DFT results

PBEsol run on Y3NiAl5 [P-62m] finished: volume = 19.6 Å³ per atom
PBEsol run on ordered Ba0.5Sr0.5La2ZnO5 [I422] finished: calculated band gap = 3.10 eV
r2SCAN run on Al5AsSb4 [R3m] (remark: without LO-TO splitting) finished: top optical phonon = 361 cm⁻¹
PBEsol run on CaYZn2Ge2 [P-3m1] finished: density of states within about 0.2 eV of the Fermi level = 0.381 states/eV per atom, shear modulus (Hill average) = 45.75 GPa, Young's modulus (Hill average) = 111.9 GPa, elastic constant C11 = 168.7 GPa, elastic constant C12 = 39.74 GPa, elastic constant C13 = 41.13 GPa
PET-OMAD-S (machine-learned potential) run on wurtzite InAs [P6_3mc] finished: elastic constant C44 = 21.40 GPa, Poisson's ratio (Hill average) = 0.299, Vickers hardness (empirical estimate) = 3.670 GPa, longitudinal speed of sound in a polycrystal = 3.900 km/s, transverse speed of sound in a polycrystal = 2.088 km/s, elastic Debye temperature = 227.9 K [expt.: InAs (F-43m): Poisson's ratio = 0.3, longitudinal speed of sound = 4.2 km/s, transverse speed of sound = 2.35 km/s, Debye temperature = 262 K; InAs (zincblende, F-43m): Knoop hardness = 374 kgf/mm² (25 g load)]
HSE06+D3 run on SeOF2 [P2_1/m] (remark: without LO-TO splitting) finished: top optical phonon = 1050 cm⁻¹
HSEsol run on CrB-type VB [Cmcm] finished: calculated band gap = 0.00 eV [expt.: band gap = 0 eV (metallic, no gap)]
PBEsol run on MgInAlSe4 [I-4] finished: mean electronic relative permittivity = 6.238, long-wavelength refractive index (mean over directions) = 2.498, birefringence (extraordinary less ordinary index) = 0.038
r²SCAN+rVV10 run on Pb3SrNb2O9 [P-3m1] finished: volume = 15.6 Å³ per atom
OFR2 run on SrMgGaGe2 [I-4m2] finished: energy of formation = -0.42 eV per atom
LDA run on MgO [P4_2/mnm], uniaxially strained by -1% along [110] finished: calculated smallest direct gap = 3.460 eV [expt.: unstrained MgO (magnesia, Fm-3m): band gap = 7.8 eV]
r²SCAN0 run on LiScSe2 [P-3m1], on the lattice of LiScS2 finished: calculated smallest direct gap = 3.618 eV
MGGAC run on ordered AlP0.5As0.25Sb0.25 [P-4m2] finished: mean electron mass = 0.30 electron masses
r2SCAN run on CoNi5 [P4/mmm], -0.8% uniaxial strain along [110] finished: mean transverse strain = 0.308 %
r²SCANh run on CaIn2O4 [Cmcm], under biaxial strain of +1% in the (100) plane finished: calculated band gap = 3.10 eV [expt.: unstrained CaIn2O4 (Pnma): band gap = 3.2 eV (powder, approximate, RuO2-loaded photocatalyst)]
HSE06 run on FePtCu2 [P4mm] finished: volume = 13.2 Å³ per atom